Computed values

We ran DFT-r2SCAN on an In atom (bonded to 4 O; 3.43 Å from the defect) at an O vacancy holding one H (charge -1; as H on metal; the missing O was bonded to 2 In and 2 Zn; nearest metals Zn at 1.8 Å, In at 2.0 Å, Zn at 2.3 Å, In at 2.7 Å and In at 3.7 Å) in amorphous oxide with a metal composition of In:Ga:Zn = 5:1:6 (remark: not checked against measurements; a learned potential made the glass; it may ionize in a larger cell; metals trap two of the electrons, and in HSE06 such forms are almost never as stable as charge +1; without the cell's charged background, about 0.2 eV higher per unit of positive charge; with the core hole its sign may differ) and found that its initial-state indium 1s core-electron binding energy minus its mean value in the film without defects is 0.61 eV and its change in the atom's initial-state In 1s binding energy on introducing the defect is 0.01 eV. When polar o-phase ZrO$_{2}$ (Pca2_1) doped with Al on 6.25% of cation sites, with 1.56% of the O sites vacant for charge compensation and a further 3.12% vacant uncompensated (zero external stress, single Zr$_{30}$Al$_{2}$O$_{61}$ SQS cell, concerted ferroelectric switching by O migration across the cation layers via Pbcm) is calculated with HSE06 on r2SCAN+rVV10 geometries, the theoretical energy band gap (at the transition state) is 1.90 eV. We ran r2SCAN with half a core hole on an O atom (neighbours Zn at 1.84 Å (which has 4 O), Ga at 1.88 Å (5 O), In at 2.14 Å (6 O); 2.32 Å from the defect) at an O vacancy (charge 0; the missing O was bonded to 1 In, 1 Ga and 2 Zn; nearest metals Ga at 1.6 Å, Zn at 1.9 Å, Zn at 2.5 Å, In at 2.5 Å and Ga at 3.5 Å) in amorphous InGaZnO4 (cooled at 3 K/ps) (1 eV broadening, energy scale calibrated to ZnO's measured peak) (remark: such values missed their lab check; a learned potential made the glass) and found that its E$_{onset}$ (O K-edge, σ = 0.25 Mb) is 531.25 eV, its O K-edge XAS intensity-weighted average energy (IWAE, 528–548 eV) is 539.17 eV, its O K-edge XANES peak energy (peak 1 of 3) is 534.7 eV, its O K-edge absorption peak energy (2nd of 3 peaks) is 537.7 eV and its O K-edge XAS peak energy E$_{peak}$ (3rd of 3) is 541.0 eV. When P replacing Ti at the coherent interface between C54-TiSi$_{2}$(001) and O-terminated α-quartz SiO$_{2}$(0001) (substituting on the most open Ti site, one solute atom per 0.59 nm², matched at 1:1 surface cells, rotated by 0.1°, SiO2 strained by -2.9% and -3.4%, with a the shortest axis and c the longest) is calculated with DFT-r2SCAN (remark: not checked against measurements; an idealized interface, with no sites tried inside the SiO2), the solute segregation energy, referenced to a substitutional site in bulk TiSi$_{2}$ (negative values favour segregation) is -2.62 eV. When O_i in bcc Mo at the asymmetric Σ75 GB (3 $\bar{4}$ 0)/(2 $\bar{1}$1 10), 52.2° (MLFF-screened site, rank 88 out of 142 counting from the most stable, areal solute concentration 0.67 atoms/nm²) is calculated with DFT-r2SCAN (remark: not checked against measurements), the segregation energy relative to the most stable bulk Mo site (negative = bound) is -0.99 eV. We ran RPBE//rev-vdW-DF2 on N$_{2}$O on the (111) surface of nickel (remark: the same calculation in rev-vdW-DF2 missed its lab check) and found that its adsorbate binding energy (negative = attractive) is 0.42 eV and its reaction energy to form it from the gases NH$_{3}$, H$_{2}$O and H$_{2}$ is 4.79 eV. When gaseous GeMe3 (name: trimethylgermanium) is calculated with ωB97M-V//ωB97X-D3(BJ), the cation relaxation energy (E$_{relaxed}$ − E$_{neutral}$ geometry) is -1.01 eV and the energy change of the anion on relaxation from the neutral geometry is -0.66 eV. When the band of the rock of CH2 bonded to C and Si (mixed with the antisymmetric Si-O stretch of O bonded to C and Si; the higher in wavenumber of 2 such; one mode per cell) at the reacting site after the step O-H* + Si(nPr)(OMe)3 → O-Si(nPr)(OMe)2* + MeOH on α-cristobalite SiO$_{2}$(101) surface with 4.9 single silanol groups per nm² (cell covering 1.6 square nanometres) is calculated with r2SCAN+rVV10 (remark: such values missed their lab check in r2SCAN+rVV10; the product may have lower forms), the harmonic vibrational frequency is 824 1/cm. We ran ωB97M-V//ωB97X-D3(BJ) on the gas-phase dissociative ionization e⁻ + Sn(NMe2) → Sn + NMe2⁺ + 2 e⁻ (remark: not checked against measurements; an atom's spin-orbit lowering may be too small; a ground state's spin is unsure; the ion is taken intact, though it has a lower isomer) and found that its thermodynamic energy threshold E$_{thr}$ at 0 K is 11.29 eV. When a Ga atom (neighbours O at 1.85, 1.88, 1.89 and 1.92 Å; nearest metal Zn at 2.77 Å; 2.91 Å from the defect) at an O vacancy (charge +2; the missing O was bonded to 1 In and 2 Ga; nearest metals In at 1.8 Å, Ga at 2.1 Å, Ga at 2.9 Å, Zn at 3.2 Å and Ga at 3.3 Å) in amorphous oxide with a metal composition of In:Ga:Zn = 1:2:1 is calculated with HSE06 ΔSCF on r2SCAN geometries (remark: not checked against measurements; a learned potential made the glass; without the cell's charged background, about 0.2 eV higher per unit of positive charge), the Ga 2p chemical shift in binding energy, referenced to the average of all Ga sites in the defect-free film is 0.19 eV. We ran ωB97M-V//ωB97X-D3(BJ) on gaseous SiMe2(NCO) (name: (isocyanato)dimethylsilicon) and found that its Si-centred 3p character of the orbital holding the additional electron in the structurally relaxed anion is 54 %, its Si-centred 3s character of the orbital holding the additional electron in the structurally relaxed anion is 22 %, its C-centred 2p character of the orbital holding the additional electron in the structurally relaxed anion is 9 %, its H-centred 1s character of the orbital holding the additional electron in the structurally relaxed anion is 6 % and its rms radius of the anion orbital holding the extra electron after geometry relaxation is 2.0 angstrom. We ran r2SCAN+rVV10 on polar orthorhombic (Pca21) HfO$_{2}$ with Dy on 12.5% of the cation sites and compensating vacancies on 3.12% of the O sites (unstressed, one Hf$_{28}$Dy$_{4}$O$_{62}$ SQS, +P to −P along the lowest unconstrained path located, 32 f.u. switched) (remark: not checked against measurements) and found that its polarization reversal barrier is 37.7 meV per formula unit. When the reaction Ru(PhEt)(Et-chd) → Ru(PhEt)* + Et-chd (Ru(PhEt)(Et-chd) = (1-ethyl-1,4-cyclohexadiene)(ethylbenzene)ruthenium) on hydroxylated m-ZrO$_{2}$($\bar{1}$11) surface (4.5 bridging OH/nm²) (10 Pa gas pressure, 1.33 nm² cell) is calculated with transition-state theory on HSE06-D3(BJ)//r2SCAN+rVV10 (remark: r2SCAN+rVV10 missed its lab check on sticking probabilities; a lower path may exist; a structure isn't fully relaxed; with estimated vibrations), the Arrhenius parameter E$_{a}$ for the rate constant from the adsorbed state at 250 °C is 2.00 eV, the log10 of the rate constant from the adsorbed state in s⁻¹ at 250 °C is -6.5, the log10 of the rate constant of the reverse reaction in s⁻¹ at 250 °C is -0.5 and the base-10 logarithm of the reactive sticking coefficient, 250 °C is -12.7. We ran r2SCAN+rVV10 on one Zn atom on free-standing pristine monolayer 1T-HfSe2 (where it lands, in a periodic sheet of 48 atoms) and found that its HOMO energy relative to the vacuum level on the atom's side is -5.78 eV and its bottom empty electronic level, measured from the vacuum level on the side where the atom sits is -4.97 eV. When interstitial Pt atom at a coherent twin interface on the (111) plane of Si (space group Fd$\bar{3}$m, no. 227) (in the q = 0 charge state) is calculated with HSE06 on r2SCAN geometries (VASP) (remark: not checked against measurements), the segregation energy at the lowest-energy site in the fault (negative = bound) is -0.192 eV. We ran a collision-limit estimate on CCSD(T)//PBE0-D3(BJ) with Lindemann falloff on the gas-phase reaction iPr-dad → CH3CH(CH3)NCHCHNCHCH3 + CH3 (iPr-dad: 1,4-diisopropyl-1,4-diazabutadiene) (remark: not checked against measurements) and found that its log k upper limit (base 10, k in s⁻¹) at 300 °C and 100 Pa N$_{2}$ is -7.5.